Relaxed structures from a DFT study of the gas-phase protolysis Ni(EtCp)2 + HCl → Ni(EtCp)Cl + EtCpH; EtCpH: 1-ethylcyclopentadiene

They can include metastable forms and fragments. Learned potentials proposed many of the starting structures.

The products' complex (14 C, 1 Cl, 19 H and 1 Ni atoms, triplet), relaxed in ωB97X-D3(BJ):
35
pbc="F F F"
Ni 0.021 -0.221 1.635
C 3.225 -1.941 1.332
H 2.269 -2.462 1.493
H 3.379 -1.822 0.247
H 4.034 -2.586 1.71
C 3.226 -0.593 2.052
H 3.117 -0.754 3.136
H 4.199 -0.091 1.906
C 2.134 0.341 1.604
C 1.578 0.45 0.289
H 1.886 -0.122 -0.586
C 0.553 1.438 0.314
H -0.055 1.74 -0.537
C 0.44 1.919 1.645
H -0.269 2.666 2.003
C 1.424 1.25 2.436
H 1.569 1.362 3.51
C -1.391 0.593 -3.939
H -1.705 -0.413 -4.258
H -0.312 0.556 -3.723
H -1.542 1.279 -4.786
C -2.181 1.054 -2.717
H -3.255 1.127 -2.966
H -1.881 2.082 -2.441
C -2.028 0.175 -1.51
C -1.303 -0.959 -1.375
H -0.705 -1.44 -2.151
C -1.427 -1.461 0.004
H -1.008 -2.398 0.377
C -2.218 -0.613 0.722
H -2.574 -0.783 1.74
C -2.7 0.483 -0.193
H -3.801 0.439 -0.293
Cl -0.235 -1.79 3.143
H -2.464 1.496 0.176
